Simulation summary

## tetragonal AuCu₃Zn₄ [P4/mmm, tetragonal], +4.5% shear, axes [100] and [001]
PET-OMat-S (machine-learned potential) results
strain energy Es: 5.517 meV per atom
shear stress component: 2.859 GPa